Computed values

formula, space group, system, method, substitutional energy [eV]
ordered Sn₀.₁₈₇₅Si₀.₈₁₂₅, #6, "substitutional Bi on the Sn site (site 2 of 3), 1 out of 6", DFT (r2SCAN), 1.02